Computed values

Formula & Space group & System & Theory & Remark & Result \\
\hline
monoclinic W₄Se₇Te & Cm, no. 8 & ε_biax = +2.4% in the (100) plane, all other strains zero & PBE+D3(BJ) & - & hole mass (harmonic mean over directions) 0.805 m_e; energy relative to the unstrained cell 15.52 meV/atom; mean in-plane stress, positive in tension 4.904 GPa \\
monoclinic In₂YAl₃N₆ & Cm, no. 8 & (001)-plane biaxial strain: +0.5% & DFT (PBEsol) & - & hole mass (harmonic mean over directions) 1.374 m_e; energy relative to the unstrained cell 0.478 meV/atom; mean in-plane stress, positive in tension 1.264 GPa \\
cubic Ti₅SiN₈ & F4̄3m, no. 216 & (001)-plane biaxial strain: -1% & DFT (PBE) & - & hole mass (harmonic mean over directions) 0.609 m_e; energy relative to the unstrained cell 2.716 meV/atom; mean in-plane stress, positive in tension -4.016 GPa \\
zircon (ZrSiO₄) & - & - & DFT (PBEsol) & doubtful: the k-points may have missed a band edge, or a crossing of bands & hole mass (harmonic mean over directions) 2.323 m_e \\
monoclinic Mg₄HfSnO₈ & P2/m, no. 10 & - & LDA+U & doubtful & hole mass (harmonic mean over directions) 1.392 m_e \\
beta-Zn₂P₂O₇ & - & - & DFT-LDA & - & hole mass (harmonic mean over directions) 1.399 m_e \\
rhombohedral Zn₅S₃Se₂ & R3m, no. 160 & - & DFT-LDA & - & hole mass (harmonic mean over directions) 0.334 m_e \\
hexagonal Ga₂SeS & P6₃mc, no. 186 & (0001)-plane biaxial strain: +1.5% & PBE+D3(BJ) & - & hole mass (harmonic mean over directions) 0.287 m_e; energy relative to the unstrained cell 3.415 meV/atom; mean in-plane stress, positive in tension 1.695 GPa \\
rhombohedral AlB₄N₅ & R3m, no. 160 & - & DFT (PBE) & - & hole mass (harmonic mean over directions) 1.020 m_e \\
GaAl5P3As3 & P3m1 & - & DFT-LDA & - & hole mass (harmonic mean over directions) 0.288 m_e \\
B2NP & P-6m2 & at 2 GPa & DFT-LDA & - & hole mass (harmonic mean over directions) 0.096 m_e \\
triclinic SiO₂ & P1, no. 1 & (001)-plane biaxial strain: -1% & DFT (PBEsol) & doubtful & hole mass (harmonic mean over directions) 5.072 m_e \\
cubic Sr₂HfSnO₆ & Fm3̄m, no. 225 & at 4 GPa & DFT (PBE) & doubtful & hole mass (harmonic mean over directions) 1.250 m_e \\
In2SeS & R3m & - & SCAN & - & hole mass (harmonic mean over directions) 0.218 m_e \\
WMoS3Se & P3m1 & - & GFN1-xTB (tight binding) & doubtful: it relaxed to a cell whose proportions differ from the given one's by over 8% & hole mass (harmonic mean over directions) 0.670 m_e \\
CuTaO3 & R-3c & - & DFT-LDA & - & hole mass (harmonic mean over directions) 2.547 m_e \\
ZrPtGe & F-43m & - & DFT-LDA & - & hole mass (harmonic mean over directions) 0.364 m_e \\
monoclinic MgZnO₂ & C2/m, no. 12 & - & r2SCAN meta-GGA & - & hole mass (harmonic mean over directions) 1.093 m_e \\
vacancy-ordered double perovskite Cs₂PbCl₆ & - & +1.5% [111] uniaxial strain & DFT (PBE) & doubtful & hole mass (harmonic mean over directions) 2.154 m_e \\
trigonal MgCd₂Zn₃O₆ & P3m1, no. 156 & ε_biax = +2% in the (0001) plane, all other strains zero & DFT-LDA & doubtful: the gap is so narrow that the bands may be inverted & hole mass (harmonic mean over directions) 0.416 m_e \\
cubic Na₂LuAgI₆ & Fm3̄m, no. 225 & - & PBE+D3 & - & hole mass (harmonic mean over directions) 0.458 m_e \\
Cs2RbInF6 & Fm-3m & -1.5% uniaxial strain along [111] & PBE+D3(BJ) & doubtful & hole mass (harmonic mean over directions) 1.892 m_e \\
K2Te & Fm-3m & - & LDA (VWN) & doubtful & hole mass (harmonic mean over directions) 2.343 m_e \\
rhombohedral Mg₃Al₂O₆ & R3m, no. 160 & (0001)-plane biaxial strain: -0.8% & DFT (PBEsol) & doubtful & hole mass (harmonic mean over directions) 4.012 m_e \\
hexagonal CO₂ & P6₂22, no. 180 & - & rev-vdW-DF2 & doubtful & hole mass (harmonic mean over directions) 1.763 m_e \\
vacancy-ordered double perovskite Cs₂PtCl₆ & - & - & WC & - & hole mass (harmonic mean over directions) 3.338 m_e \\
anosovite-type Ta₃N₅ & - & (001)-plane biaxial strain: -2% & DFT (PBEsol) & - & hole mass (harmonic mean over directions) 0.501 m_e; energy relative to the unstrained cell 16.96 meV/atom; mean in-plane stress, positive in tension -10.68 GPa \\
tetragonal Ba₃HfTi₂O₉ & P4mm, no. 99 & - & PBE+U & - & hole mass (harmonic mean over directions) 1.412 m_e \\
SnZnTe2 & Pmn21 & - & DFT (PBE) & - & hole mass (harmonic mean over directions) 0.365 m_e \\
PbSiO3 & Pm-3m & +1.6% biaxial strain in the (111) plane & DFT (PBE) & - & hole mass (harmonic mean over directions) 0.516 m_e; energy relative to the unstrained cell 7.726 meV/atom; mean in-plane stress, positive in tension 7.533 GPa \\
tetragonal Y₂ScInN₄ & I4̄m2, no. 119 & - & DFT (PBEsol) & - & hole mass (harmonic mean over directions) 0.408 m_e \\
In2GaAl3N6 & Cm & -1.6% uniaxial strain along [010] & DFT (PBEsol) & doubtful & hole mass (harmonic mean over directions) 0.564 m_e \\